Measurements on CdS (F-43m) find a band gap of 2.53 eV (zincblende). According to WC, zinc-blende cadmium sulfide in F$\bar{4}$3m has a computed E$_g$ (direct) of 1.180 eV.